According to r2SCAN, Zr$_3$Hf$_6$O (Cmc2$_1$, #36) has a D$_{calc}$ of 10.92 g/cm^3, an energy above the convex hull of competing phases of 21 meV atom⁻¹, an atomisation energy per atom of 6.40 eV per atom and an electronic density of states at the Fermi level N(E$_F$) of 0.51 per eV per atom.
According to an optimally tuned hybrid (PBE-based), zinc blende ZnTe has a tuned percentage of short-range HF exchange of 31.2 % and a Wannier function spread (tuning orbital) of 3.53 Å².
According to r2SCAN, Ga$_3$Au$_4$Sb$_3$ (P3m1, #156) has a D$_{calc}$ of 10.21 g/cm^3, an energy above the convex hull of competing phases of 84 meV atom⁻¹, an atomisation energy per atom of 3.04 eV per atom and an electronic density of states at the Fermi level N(E$_F$) of 0.35 per eV per atom.
At the r2SCAN+rVV10 level, Ba$_2$Ge (Pnma, #62) shows a D$_{calc}$ of 5.05 g/cm^3, an energy above the convex hull of competing phases of -68 meV atom⁻¹ and an atomisation energy per atom of 3.50 eV per atom.
At the r2SCAN+rVV10 level, MoPt2-type Ni$_2$V shows a ΔH$_f$ of -0.23 eV per atom.
According to r2SCANh, Ta$_{12}$Ca$_7$SrO$_{38}$ (R3, #146) has a computed band gap of 4.20 eV.
At the G0W0 from r2SCAN level, hexagonal chromium disilicide shows a computed direct–fundamental quasiparticle gap difference (G₀W₀, electron–hole interaction neglected) of 0.22 eV.
At the r2SCAN level, SrBrCl (Pnma) shows a D$_{calc}$ of 4.06 g/cm^3, an energy above the convex hull of competing phases of -15 meV atom⁻¹ and an atomisation energy per atom of 4.13 eV per atom.